DFT results

Within HSE06, cubic potassium hexabromoplatinate(IV) (at a pressure of 2 GPa) is found to have a calculated smallest direct gap of 1.903 eV. MgPb2Se2Te (space group P-3m1, no. 164) (under uniaxial strain of +2.4% in the [0001] direction) was studied in r²SCAN (remark: without LO-TO splitting), where its top optical phonon equals 215 cm⁻¹.